DFT results

When ordered Cd0.2Zn0.8S [R3m, no. 160] is calculated with SevenNet-l3i5+D3(BJ) (machine-learned potential), the ΔH_f is -0.82 eV per atom.
We ran DFT-PBEsol on CsCl-type TaRu (remark: doubtful: the cell is unstable against strain in DFT) and found that its second-order elastic constant C11 is 138.8 GPa, its second-order elastic constant C12 is 339.7 GPa and its second-order elastic constant C44 is 90.12 GPa.